the reactant complex of the gas-phase ligand exchange Si(CH3)3(OCH3) + Al(CH3)3 → Si(CH3)4 + Al(CH3O)(CH3)2, singlet / PBE0-D3(BJ)//ωB97X-D3(BJ) (remark: not checked against measurements) / H − H(separated reactants) at 298 K: -78.8 kJ mol⁻¹
reactant complex of the gas-phase oxidative addition Cu(hfac) + HCl → CuH(hfac)Cl, singlet; hfac: hexafluoroacetylacetonate / PW6B95-D3(BJ)//ωB97X-D3(BJ) (remark: not checked against measurements) / H − H(separated reactants) at 298 K: -58.9 kJ mol⁻¹
reactant complex of the gas-phase ligand exchange Al(CH3)F2 + Al(CH3)3 → Al(CH3)2F + Al(CH3)2F, singlet / r2SCAN-D4//ωB97X-D3(BJ) (remark: not checked against measurements) / H − H(separated reactants) at 298 K: -102.5 kJ mol⁻¹
intermediate in the gas-phase exchange of ligands between Ti(CH$_3$)Cl$_3$ and AlH(CH$_3$)$_2$ to give TiH(CH$_3$)Cl$_2$ and Al(CH$_3$)$_2$Cl, singlet, with both the old and the new bonds / PW6B95-D3(BJ)//ωB97X-D3(BJ) (remark: not checked against measurements) / H − H(separated reactants) at 298 K: -92.4 kJ mol⁻¹
reactant complex of the gas-phase reaction MoH2Cp2 + Si(OCH3)(OSiH3)3 → MoH(CH3O)Cp2 + SiH(OSiH3)3, singlet; second reactant: a molecular model of a methoxy group; surface modeled: silica / PBE0-D3(BJ)//ωB97X-D3(BJ) (remark: not checked against measurements) / H − H(separated reactants) at 298 K: -32.4 kJ mol⁻¹
reactant complex of the gas-phase oxidative addition Ru(Me-amd)2(CO) + CH3CH2I → Ru(Me-amd)2(C2H5)I(CO), singlet; Me-amd: N,N'-dimethylacetamidinate / PBE0-D3(BJ)//ωB97X-D3(BJ) (remark: not checked against measurements) / H − H(separated reactants) at 298 K: -66.7 kJ mol⁻¹
the reactant complex of the gas-phase protolysis Ga(CH3)3 + CH3CH(CH3)OH → Ga(CH3CH(CH3)O)(CH3)2 + CH4, singlet / r2SCAN-D4//ωB97X-D3(BJ) (remark: not checked against measurements) / H − H(separated reactants) at 298 K: -58.1 kJ mol⁻¹
the reactant complex of the gas-phase abstraction Ti(CH3CH(CH3)O)4 + OH → Ti(CH3CH(CH2)O)(CH3CH(CH3)O)3 + H2O, doublet / PW6B95-D3(BJ)//ωB97X-D3(BJ) (remark: not checked against measurements) / H − H(separated reactants) at 298 K: -72.4 kJ mol⁻¹
the reactant complex of the gas-phase insertion TaCl5 + GeH2 → Ta(GeH2Cl)Cl4, singlet / ωB97M-V//ωB97X-D3(BJ) (remark: not checked against measurements) / H − H(separated reactants) at 298 K: -103.6 kJ mol⁻¹
reactant complex (RC) for the ligand-exchange reaction WHCl$_5$ + BH$_3$ → WH$_2$Cl$_4$ + BH$_2$Cl in the gas phase, singlet / PW6B95-D3(BJ)//ωB97X-D3(BJ) (remark: not checked against measurements) / H − H(separated reactants) at 298 K: -39.4 kJ mol⁻¹
reactant complex of the gas-phase ligand exchange VOCl3 + Al(N(CH3)2)3 → VO(N(CH3)2)Cl2 + Al(N(CH3)2)2Cl, singlet / ωB97M-V//ωB97X-D3(BJ) (remark: not checked against measurements) / H − H(separated reactants) at 298 K: -61.4 kJ mol⁻¹
SiH$_2$(CH$_3$)$_2$···Al(CH$_3$)$_2$Cl product complex formed by gas-phase ligand exchange between SiH$_2$ClCH$_3$ and Al(CH$_3$)$_3$, singlet / r2SCAN-D4//ωB97X-D3(BJ) (remark: not checked against measurements) / H − H(separated reactants) at 298 K: -111.1 kJ mol⁻¹
intermediate in the gas-phase exchange of ligands between WOF$_4$ and Al(C$_2$H$_5$)$_3$ to give WO(C$_2$H$_5$)F$_3$ and Al(C$_2$H$_5$)$_2$F, singlet, with both the old and the new bonds / r2SCAN-D4//ωB97X-D3(BJ) (ωB97X-V for some structures) (remark: not checked against measurements) / H − H(separated reactants) at 298 K: -73.2 kJ mol⁻¹
reactant complex of the gas-phase protolysis Ni(tmeda)Cl2 + CH3CH(CH3)OH → Ni(CH3CH(CH3)O)(tmeda)Cl + HCl, triplet; tmeda: tetramethylethylenediamine / r2SCAN-D4//ωB97X-D3(BJ) (remark: not checked against measurements) / H − H(separated reactants) at 298 K: -60.1 kJ mol⁻¹
an intermediate of the gas-phase insertion RhCl3 + SiHCl → Rh(SiHCl2)Cl2, singlet, with both the old and the new bonds / r2SCAN-D4//ωB97X-D3(BJ) (remark: not checked against measurements; a ground state's spin is unsure) / H − H(separated reactants) at 298 K: -380.4 kJ mol⁻¹
intermediate of the gas-phase ligand exchange Rh(hfac)(CO)2 + BH3 → RhH(CO)2 + BH2OC(CF3)(CHC(CF3)(O)), singlet, with both the old and the new bonds; hfac: hexafluoroacetylacetonate / r2SCAN-D4//ωB97X-D3(BJ) (remark: not checked against measurements) / H − H(separated reactants) at 298 K: -64.6 kJ mol⁻¹
product adduct of the vapor-phase abstraction step MoCl$_4$ + SiCl$_3$ → MoCl$_3$ + SiCl$_4$, quartet / r2SCAN-D4//ωB97X-D3(BJ) (remark: not checked against measurements) / H − H(separated reactants) at 298 K: -101.1 kJ mol⁻¹
reactant complex of the gas-phase abstraction Cu(P(CH3)3)Cp + CH3 → Cu(P(CH2)(CH3)2)Cp + CH4, doublet / PW6B95-D3(BJ)//ωB97X-D3(BJ) (remark: not checked against measurements) / H − H(separated reactants) at 298 K: -6.8 kJ mol⁻¹
product complex of the gas-phase protolysis Rh(MeCp)(chd) + CH3OH → Rh(CH3O)(chd) + MeCpH, singlet; MeCpH: 1-methylcyclopentadiene, chd: 1,3-cyclohexadiene / PW6B95-D3(BJ)//ωB97X-D3(BJ) (remark: not checked against measurements) / H − H(separated reactants) at 298 K: 98.2 kJ mol⁻¹
the reactant complex of the gas-phase ligand exchange Hf(N(CH3)2)3Cp + Al(CH3)3 → Hf(N(CH3)2)2(CH3)Cp + Al(N(CH3)2)(CH3)2, singlet / PBE0-D3(BJ)//ωB97X-D3(BJ) (remark: not checked against measurements) / H − H(separated reactants) at 298 K: -94.2 kJ mol⁻¹
reactant complex of the gas-phase abstraction Co(EtCp)2 + OH → Co(cyclo[C(CHCH3)CHCHCHCH])(EtCp) + H2O, triplet / r2SCAN-D4//ωB97X-D3(BJ) (remark: not checked against measurements) / H − H(separated reactants) at 298 K: -139.3 kJ mol⁻¹
product complex of the gas-phase protolysis Ta((CH3)3CN)(N(CH3)2)3 + (CH3)2NNH2 → Ta(CH3N(CH3)NH)((CH3)3CN)(N(CH3)2)2 + HN(CH3)2, singlet / PW6B95-D3(BJ)//ωB97X-D3(BJ) (remark: not checked against measurements) / H − H(separated reactants) at 298 K: -64.4 kJ mol⁻¹
the reactant complex of the gas-phase protolysis TaI5 + CH3CH(CH3)OH → Ta(CH3CH(CH3)O)I4 + HI, singlet / PW6B95-D3(BJ)//ωB97X-D3(BJ) (remark: not checked against measurements) / H − H(separated reactants) at 298 K: -86.3 kJ mol⁻¹
reactant complex of the gas-phase oxygen transfer WCp2 + N2O → WOCp2 + N2, triplet / ωB97M-V//ωB97X-D3(BJ) (remark: not checked against measurements; strong spin-orbit coupling is left out) / H − H(separated reactants) at 298 K: -9.5 kJ mol⁻¹
product complex of the gas-phase ligand exchange Mo(CH2CHCH2)Cp(CO)2 + SiH2I2 → MoCpI(CO)2 + SiH2ICH2CHCH2, singlet / PW6B95-D3(BJ)//ωB97X-D3(BJ) (remark: not checked against measurements) / H − H(separated reactants) at 298 K: -20.8 kJ mol⁻¹
reactant complex (RC) for the ligand-exchange reaction TiH$_3$Cl + BH$_3$ → TiH$_4$ + BH$_2$Cl in the gas phase, singlet / r2SCAN-D4//ωB97X-D3(BJ) (remark: not checked against measurements) / H − H(separated reactants) at 298 K: -257.5 kJ mol⁻¹
reactant complex of the gas-phase abstraction Al(CH3CH(CH3)O)(CH3)2 + CF3 → Al(CH3C(CH3)O)(CH3)2 + CHF3, doublet / ωB97M-V//ωB97X-D3(BJ) (remark: not checked against measurements) / H − H(separated reactants) at 298 K: -12.9 kJ mol⁻¹
intermediate in the gas-phase exchange of ligands between TiF$_4$ and Ga(CH$_3$)$_3$ to give Ti(CH$_3$)F$_3$ and Ga(CH$_3$)$_2$F, singlet, with both the old and the new bonds / ωB97M-V//ωB97X-D3(BJ) (remark: not checked against measurements) / H − H(separated reactants) at 298 K: -0.6 kJ mol⁻¹
reactant complex of the gas-phase protolysis Pt(CH3)2CpCl + HCl → Pt(CH3)CpCl2 + CH4, singlet / PBE0-D3(BJ)//ωB97X-D3(BJ) (remark: not checked against measurements) / H − H(separated reactants) at 298 K: -35.8 kJ mol⁻¹
reactant complex of the gas-phase ligand exchange MoHCp(CO)3 + Al(CH3)3 → Mo(CH3)Cp(CO)3 + AlH(CH3)2, singlet / PW6B95-D3(BJ)//ωB97X-D3(BJ) (remark: not checked against measurements) / H − H(separated reactants) at 298 K: -40.2 kJ mol⁻¹
intermediate in the gas-phase exchange of ligands between ScBr$_3$ and Al(C$_2$H$_5$)$_3$ to give Sc(C$_2$H$_5$)Br$_2$ and Al(C$_2$H$_5$)$_2$Br, singlet, with both the old and the new bonds / PW6B95-D3(BJ)//ωB97X-D3(BJ) (remark: not checked against measurements) / H − H(separated reactants) at 298 K: -157.2 kJ mol⁻¹
product complex of the gas-phase ligand exchange SnCl2 + Al(N(CH3)2)3 → Sn(N(CH3)2)Cl + Al(N(CH3)2)2Cl, singlet / r2SCAN-D4//ωB97X-D3(BJ) (remark: not checked against measurements) / H − H(separated reactants) at 298 K: -218.7 kJ mol⁻¹